First-principles data

regular O atom (as a self-trapping site) near the interface of amorphous Al2O3 on amorphous InGa3Zn2O8, distance to interface 2 = 3.8 Å, in a-Al2O3, Al coordination number 2 by HSE (remark: one site in one model; this method missed its lab check) → isotropic 17O hyperfine splitting constant of the atom bearing the most spin density, in the +1 charge state -51.6 MHz
HfAl2O5 with an amorphous structure, reaction Hf-O + NH3 → Hf-NH2 + H-O of one molecule with one Hf-O bond, one 3.89 Å bond, chosen for its low-lying saddle point, between the attacked Hf (bonded to 6 O) and the leaving O (bonded to 1 Al and 2 Hf, at 64°, 67° and 134° to the bond) by rev-vdW-DF2 on r²SCAN+rVV10 geometries (remark: barely checked against measurements; a learned potential made the glass; other bonds change too; probably about 0.2 eV too low, to judge by coupled cluster on molecules; the search is unsure in glasses with a metal; the attacked bond doesn't fully break; a higher saddle may lie on the way) → E_act with respect to the molecule's most favorable state next to the bond 0.48 eV
Ge(111), with one H on each top Ge atom, reaction Ge-H* + ZnEt2 → Ge-ZnEt* + C2H6 (ligand exchange on a hydrogen-ended surface), 1.25 nm² surface cell by transition-state theory on rev-vdW-DF2//r²SCAN+rVV10 (remark: not checked against measurements) → decadic logarithm of the rate per available site in 1/s, from the gas phase over the barrier, at 1 Torr and 100 °C -8.4, decadic logarithm of the rate per available site in 1/s, from the gas phase over the barrier, at 1 Torr and 200 °C -6.4, decadic logarithm of the rate per available site in 1/s, from the gas phase over the barrier, at 1 Torr and 300 °C -5.1, decadic logarithm of the rate per available site in 1/s, from the gas phase over the barrier, at 1 Torr and 400 °C -4.1, log k (base 10, s⁻¹) referenced to the adsorbed state, T = 100 °C -0.8, log k (base 10, s⁻¹) referenced to the adsorbed state, T = 200 °C 2.1
reaction SiH3N(CH3)2* → N(CH3)2* + SiH3* on Ru/Si-terminated CsCl-type RuSi(110) precovered with 12.3 O per nm², surface cell area 0.97 nm² by rev-vdW-DF2 (remark: the surface itself rearranges; counts from the reactant's rearranged layer; the top may be too high, as its layer is in a higher form than the reactant's; the search may have missed a lower arrangement of the layer; may include a further rebuilding of the surface) → N-Si bond length in the transition state (breaking bond) 2.35 Å, ν_imag of the transition state (magnitude, slab frozen) 13 1/cm, net Bader charge of the adsorbate at the transition state -0.38 e, ZPVE correction to the forward barrier height 0.06 eV
In-Ga-Zn oxide (amorphous, 1:3:2 metal atomic ratio), O atom (neighbours Ga at 1.87 Å (which has 4 O), Ga at 1.88 Å (4 O), In at 2.16 Å (5 O); 2.72 Å from the defect) at an O vacancy (charge +2; the missing O was bonded to 2 In and 1 Ga; nearest metals In at 2.2 Å, Ga at 2.8 Å, In at 3.0 Å, Zn at 3.2 Å and Ga at 3.3 Å), broadened by 1 eV, energy scale aligned to the experimental peak of ZnO by LAK with a full core hole on r²SCAN geometries (remark: not checked against measurements; a learned potential made the glass) → absolute height of the 1st of 2 peaks in the oxygen K-edge absorption spectrum 1.22 Mb, O K-edge XAS peak cross-section (peak 2 of 2) 0.47 Mb
a-InGaO (In:Ga = 2:1), H atom (neighbours In at 1.78 Å (which has 5 O), In at 1.93 Å (4 O); nearest O at 2.48 and 2.51 Å) at interstitial H (charge -1; as H on metal; nearest metals In at 1.8 Å, In at 1.9 Å, In at 2.9 Å, In at 3.0 Å and Ga at 3.7 Å) by LAK on r²SCAN geometries (remark: such values missed their lab check, which had only other elements; a learned potential made the glass; usually not the lowest form at this charge) → ²H QCC (C_Q) 0.072 MHz, asymmetry parameter η of the electric field gradient tensor 0.30
surface reaction SiH(CH3)3_ads → Si(CH3)3_ads + H_ads on Mo(110) with 5.3 × 10¹⁴ cm⁻² of preadsorbed Br, surface cell area 1.12 nm² by rev-vdW-DF2 (remark: this method missed its lab check on clean surfaces' barriers; the layer rearranges into a higher form than its reference, and a lower one may exist; any barrier to entering the layer is left out) → TS energy vs. gas-phase reactant -0.29 eV
O-precovered Ru(0001) (0.25 ML, hcp sites, 2×2), O atom (bonded to P, and to Ru of the surface) of intact adsorbed BuPO3H2, adsorption density 0.57 nm⁻² by PBEsol ΔSCF on r²SCAN+rVV10 geometries (remark: not checked against measurements) → core-level O 1s binding-energy shift (relative to O bonded to P in gaseous BuPO3H2, after adding the adsorbate-free surface's work function) -0.35 eV
InAlP2 [P-4m2], Sn on Al's site, with the pure elements as reservoirs by HSE (remark: a lower state may be missing; not checked against measurements) → formation energy ΔEf with the Fermi level at the center of the bandgap 1.55 eV, thermodynamically stable charge state at EF = E_VBM + Eg/2 1 e, formation energy at the VBM for charge state +1 0.41 eV, formation energy at the VBM for charge state 0 2.49 eV, formation energy at the VBM for charge state -1 4.70 eV
sublimation Zn2(C6H14O2PSe2)4(s) → Zn2(C6H14O2PSe2)4(g) (C6H14O2PSe2 has SMILES CC(C)OP(=[Se])([Se-])OC(C)C), crystalline molecular solid, C2/c symmetry, primitive-cell Z = 2 by r²SCAN-D4//rev-vdW-DF2 (remark: the same calculation in rev-vdW-DF2 missed its lab check on differences between like compounds) → vibrationless sublimation energy Δ_subE at 0 K 202.7 kJ mol⁻¹, ΔH_subl at 298 K (est., static energy less 2RT) 197.7 kJ mol⁻¹, D4 London dispersion contribution to the sublimation energy (no vibrations) 143.8 kJ mol⁻¹
reaction TiCpCl* → Ti(Cp)* + Cl* on Si/Ti-terminated C54-TiSi2(131) (axes a < b < c) by r²SCAN+rVV10//rev-vdW-DF2 (remark: the same calculation in rev-vdW-DF2 missed its lab check) → ETS − EIS, with the adsorbed reactant as initial state 1.14 eV
MgZn7Se8 [F-43m], substitutional tungsten impurity at the zinc site, atomically ordered alloy, substitution at the 4b Wyckoff site, 4 neighbouring Se atoms, average site–Se distance 2.47 Å by DD-RSH-CAM → minimum W–Se interatomic distance in charge state -1 2.54 Å, displacement of W from the lattice site in charge state -1 0.15 Å
an S vacancy with added 2 H near the interface of amorphous Al2O3 on monolayer MoS2, 1.5 Å into the monolayer MoS2 from interface 1 by TASK (remark: one site in one model; the same calculation in HSE06 missed its lab check) → +2/+1 transition energy above the valence-band top of single-layer MoS2 0.73 eV, +1/0 transition energy above the valence-band top of single-layer MoS2 1.24 eV
Pca2₁ Hf0.5Zr0.5O2, (101) film, +3% biaxial strain, one Hf16Zr16O64 SQS, lowest-barrier unconstrained switching path found, 32 f.u. by r²SCAN+rVV10 (remark: not checked against measurements; the path passes a structure below both polar states; its saddle is one of uniform reversal) → ΔEsw (switching barrier) 9.1 meV per formula unit
rutile TiO2, substitutional rhodium impurity at the titanium site, spin moment 2 μB at q = +1, 1 μB at q = 0, metastable structure at q = +1 and 0 by DD-r²SCAN (remark: depends on the cell's size) → ΔQ (+1/0) 1.72 amu^½ Å, maximum ionic displacement between the +1 and 0 charge states 0.10 Å
fluorinated wurtzite ZnO(10-10), with 11.9 F per nm², ligand transfer F* + SnCl2 → Cl* + SnFCl, which hands Cl to a top Zn atom (originally bonded to 4 F and 1 O), 1.34 nm² cell by RPBE//r²SCAN+rVV10 (remark: not checked against measurements; the surface is metastable, as it has a lower form) → energy of the most strongly bound state found relative to the separated reactants -0.35 eV, reaction energy from the deepest bound state found to the separated products 0.20 eV